[PW91+U] YInAlN3 (P3m1, trigonal), Zn_{Al}, substituted fraction x = 1/9 (remark: doubtful): net spin moment of the cell = 0.001 μB, largest spin moment on one atom = 0.000 μB
[DFT (LDA)] ordered Sc0.5Al0.5N(110) slab (P4/mmm, tetragonal), t_film = 12.9 Å: ionization potential = 3.95 eV